Simulation summary

DFT (PBE) gives rock-salt titanium mononitride (Fm-3m) ((001) biaxial strain, ε = +1.5%) a near-Fermi-level density of states (DOS, window half-width ≈ 0.2 eV) of 0.441 states/eV per atom, an average Fermi velocity of 6.795 10⁵ m/s, an E_strain of 7.805 meV per atom and a mean in-plane normal stress in the tension-positive convention of 8.756 GPa.